Simulation summary

We ran HSE06 on K2Li2TiS4 (space group #1) and found that its computed band gap Eg is 1.53 eV.
When Ca2Pd2Ag (space group #71) is calculated with HSE06 (remark: doubtful: it includes the strain energy of another functional's geometry), the heat of formation is -0.67 eV per atom.
When Sc7BiTe2Se2 (space group P1) (middle pair) is calculated with optB86b-vdW (remark: doubtful: it includes the strain energy of another functional's geometry), the defect pairing energy (negative when pairing is favourable) is -1.637 eV.
When the (0001) surface of Sc4RhNi2 (space group R-3m) (14.4 Å film) is calculated with PBEsol, the computed band gap Eg is 0.00 eV.
We ran r²SCAN on In at the Pb position (InPb) (site 2 of 2) in Pb2TiSnO6 (space group #146) (sublattice concentration 1/8) (remark: doubtful: a label or description may not fit the structure that was computed) and found that its energy of substitution is 1.36 eV.
When Mg3Hf2TaN6 (space group #12) is calculated with r²SCAN, the near-Fermi-level density of states (DOS, window half-width ≈ 0.4 eV) is 0.159 states/eV per atom.
When Ba8SbAs3H4 (space group #107) is calculated with mBEEF, the harmonic mean of the directional hole effective masses is 0.486 m_e.
We ran r²SCAN+rVV10 on Pb at the Sb position (PbSb) in Rb2SbF5 (space group #63) (sublattice concentration 1/4) and found that its energy of substitution is 2.05 eV.
We ran r²SCAN on Cd at the Cu position (CdCu) (site 1 of 2) in Cu2SbTe3 (space group #9) (sublattice concentration 1/12) and found that its energy of substitution is -0.67 eV.
When the (110) surface plane of Mg3Sc4Hf (space group #123) (11.4 Å thick) is calculated with r²SCAN, the WF is 3.44 eV.
We ran PBEsol on a neutral Ir-site vacancy (VIr) in Cs2IrOCl5 (space group #63) (36-atom supercell) and found that its average displacement of first-nearest-neighbor atoms away from the defect site is -1.404 Å and its greatest distance moved by any host atom is 1.606 Å.
We ran LDA on a neutral As interstitial (As_i) in Sc5TiAs6 (space group #12) (vs. pure elements, 36 atoms/cell) (remark: doubtful: it includes the strain energy of another functional's geometry) and found that its ΔEf is 3.02 eV.
We ran PBEsol on a neutral Ti-on-Mg antisite in MgTi3Co4 (space group R-3m) (32-atom cell) and found that its average displacement of first-nearest-neighbor atoms away from the defect site is -0.034 Å and its greatest distance moved by any host atom is 0.090 Å.
When B4Si4Ge4As3P (space group #3) is calculated with PBEsol, the heat of formation is -0.01 eV per atom.
We ran LDA on the (100) surface plane of PdGaAl (space group #107) (10.0 Å thick) and found that its near-Fermi-level density of states (DOS, window half-width ≈ 0.2 eV) is 0.256 states/eV per atom.
We ran PBEsol on Zn at the Mn position (ZnMn) in HMnOCl (space group #36) (sublattice concentration 1/8) and found that its M_tot per cell is 5 μ_B and its maximum local spin moment is 4.245 μ_B.
We ran rVV10 on Nb at the Hf position (NbHf) (site 2 of 3) in ordered Hf0.75Zr0.25S1.75Se0.25 (space group #6) (sublattice concentration 1/6) (remark: doubtful) and found that its energy of substitution is 2.06 eV.
We ran MACE-MPA-0 (machine-learned potential) on the (11-20) surface plane of CuAl3 (space group #166) (4.2 Å thick) and found that its specific surface energy is 1.00 J m⁻².
We ran PET-OMAD-S (machine-learned potential) on a neutral Se-site vacancy (VSe) (next to 3 Ti) in TiMo3Se2Te6 (space group #156) (vs. pure elements, 36 atoms/cell) (remark: doubtful: it includes the strain energy of another functional's geometry) and found that its ΔEf is 1.28 eV.
We ran vdW-DF3-opt2 on Te substituting for Sb in Cu3SbS4 (space group Pmn21) (1 in 4) and found that its near-Fermi-level density of states (DOS, window half-width ≈ 0.4 eV) is 0.344 states/eV per atom.
When MoIr5RhGa (space group #47) is calculated with PBEsol, the mean atomic volume is 14.1 A^3/atom.
We ran r²SCAN+rVV10 on Cr at the Ti position (CrTi) in orthorhombic BaTiO3 (sublattice concentration 1/8) and found that its M_tot per cell is 2 μ_B and its maximum local spin moment is 1.724 μ_B.
We ran HSE03 on the (100) surface plane of Mn2CrCGe (space group #140) (5.2 Å thick) (remark: doubtful: it includes the strain energy of another functional's geometry) and found that its specific surface energy is 1.34 J m⁻².
We ran PBEsol on TaW4MoN6 (space group #187) and found that its near-Fermi-level density of states (DOS, window half-width ≈ 0.4 eV) is 0.465 states/eV per atom.
When Sr3Al2Ge4 (space group C2/m) is calculated with PBEsol, the mean atomic volume is 23.9 A^3/atom.
We ran PET-MAD-S 1.6 (machine-learned potential) on ordered ZrS0.5Se1.5 (space group #2) (remark: doubtful: it includes the strain energy of another functional's geometry) and found that its heat of formation is -1.63 eV per atom.
When the (100) surface plane of BPSe4 (space group #82) (5.6 Å thick) is calculated with PBEsol, the CBM depth below vacuum is 4.25 eV.
We ran LDA on a neutral Au-site vacancy (VAu) (site 2 of 4) in PdAu7Ag4 (space group #2) (24-atom supercell) and found that its near-Fermi-level density of states (DOS, window half-width ≈ 0.4 eV) is 0.291 states/eV per atom.
When Ca6ZnAl (space group #139) is calculated with HSEsol, the near-Fermi-level density of states (DOS, window half-width ≈ 0.2 eV) is 0.594 states/eV per atom.
We ran PBEsol on In at the Zn position (InZn) (9-fold site) in Pt2Zn3Ge2 (space group #194) (sublattice concentration 1/18) and found that its near-Fermi-level density of states (DOS, window half-width ≈ 0.4 eV) is 0.286 states/eV per atom.
When Al4HfZr2C6 (space group #160) is calculated with optB88-vdW, the near-Fermi-level density of states (DOS, window half-width ≈ 0.4 eV) is 0.146 states/eV per atom.
We ran r²SCAN+rVV10 on Bi substituting for Te (site 2 of 4) in Mo3VTe8 (space group Pmm2) (1 in 16) and found that its near-Fermi-level density of states (DOS, window half-width ≈ 0.4 eV) is 0.478 states/eV per atom, its spin polarization P close to the Fermi level is -8.58 %, its M_tot per cell is 1.407 μ_B and its maximum local spin moment is 1.305 μ_B.